DFT results

compound	symmetry	functional	result
Sc2Ni2BiSb	#6	r²SCAN	shear modulus 67.3 GPa; Young's modulus 167 GPa; Poisson ratio 0.24; density 7.71 g/cm³; hydrostatic bulk modulus 106 GPa; universal anisotropy index 0.02
FrK2CrO4	#121	r²SCAN+U	volume 20 Å³/atom
Y2CoIrAl4	#38	r²SCAN	width of hyperbolic range 0.00 eV; mean interband ε2 from 800 to 2500 nm 29
C21H21ClO3Sn	#146	HSE	calculated least direct gap 4.39 eV; calculated band gap with spin-orbit coupling 4.35 eV; calculated least direct gap with spin-orbit coupling 4.39 eV